Calculated properties

Calculations on tetragonal Rh2LaSi2N (#139) with DFT-r2SCAN yield a resistivity from phonons at 300 K (in the basal plane) of 29.90 μΩ cm, a resistivity from phonons at 300 K (along c) of 26.85 μΩ cm, an electron-phonon coupling constant λ of 0.521 and an electrons' mean free path at 300 K of 6.859 nm.
Calculations on tetragonal Ag2SrGeP (#107) with DFT-r2SCAN yield a resistivity from phonons at 300 K (in the basal plane) of 15.32 μΩ cm, a resistivity from phonons at 300 K (along c) of 18.17 μΩ cm, an electron-phonon coupling constant λ of 0.247 and an electrons' mean free path at 300 K of 14.32 nm.
Calculations on rhombohedral AlGa2Sr4 (#166) with DFT-r2SCAN yield a resistivity from phonons at 300 K (in the basal plane) of 77.21 μΩ cm, a resistivity from phonons at 300 K (along c) of 98.05 μΩ cm, an electron-phonon coupling constant λ of 0.444 and an electrons' mean free path at 300 K of 4.098 nm.
With DFT-r2SCAN, we obtain for tetragonal PtTi2ScN (#140) a resistivity from phonons at 300 K (in the basal plane) of 49.27 μΩ cm, a resistivity from phonons at 300 K (along c) of 24.84 μΩ cm, an electron-phonon coupling constant λ of 0.186 and an electrons' mean free path at 300 K of 8.489 nm.